Simulation summary

Al3FeZr3Si2(10-10) slab (#189), thickness t = 11.4 Å by DFT (r2SCAN) → electronic density of states near the Fermi level (within about 0.2 eV) 0.371 states/eV per atom
GaPtLa2 (#11) by DFT-PBEsol → electronic density of states near the Fermi level (within about 0.2 eV) 0.985 states/eV per atom
NiI3 (#148), two-dimensional crystal, layer count 2 by rVV10 (remark: doubtful: the cells may differ in a second way, such as a distortion that only some of them made, so their differences needn't come from the stated change) → electronic density of states near the Fermi level (within about 0.2 eV) 0.841 states/eV per atom
Bi3Ba (#221) by HSE12s → electronic density of states near the Fermi level (within about 0.2 eV) 0.547 states/eV per atom